{"formula": "Ta₂Pt₃S₂Se₈", "sg": "P-1, triclinic", "case": "Nb on the Ta site (Nb_Ta), 1 of 4 replaced", "xc": "HSE06+D3(BJ)", "DOS near EF (about ±0.4 eV) [states/eV per atom]": 0.180}
{"formula": "Mo₃Co₃Al₂", "sg": "R32, rhombohedral", "case": "In on the Al site (In_Al), 1 of 8 replaced", "xc": "r²SCAN", "DOS near EF (about ±0.4 eV) [states/eV per atom]": 0.853}
{"formula": "AlB₃N₃As", "sg": "Pm, monoclinic", "case": "neutral vacancy on the N sublattice (V_N) (site 2 of 3), supercell of 32 atoms", "xc": "AM05", "DOS near EF (about ±0.4 eV) [states/eV per atom]": 0.093}
{"formula": "Ag5Al2", "sg": "I4/mmm", "xc": "r²SCAN", "DOS near EF (about ±0.2 eV) [states/eV per atom]": 0.246}
{"formula": "Pt₂Al₃", "sg": "P-3m1, trigonal", "case": "Hg on the Al site (Hg_Al) (6-fold site), 1 of 18 replaced", "xc": "HISS", "DOS near EF (about ±0.4 eV) [states/eV per atom]": 0.165}
{"formula": "Sr2AuN", "sg": "P21/m", "xc": "r²SCAN", "bulk modulus K [GPa]": 51}
{"formula": "kesterite Cu₂ZnSnSe₄", "case": "As on the Sn site (As_Sn), 1 of 5 replaced", "xc": "r2SCAN+D3(BJ)", "remark": "doubtful: the moment doesn't fit the electron count, so bands are partly filled on this k-mesh", "net spin magnetisation per cell [Bohr magnetons]": 0.853, "maximum site-projected spin moment [Bohr magnetons]": 0.086}
{"formula": "Ba₅ZnIn₂(010) surface", "sg": "Pbam, orthorhombic", "case": "7.1 Å thick", "xc": "r²SCAN", "mean nearest-neighbor separation [angstrom]": 3.551, "film thickness measured between the outermost atomic centers [angstrom]": 6.348, "minimum interatomic distance [angstrom]": 3.530}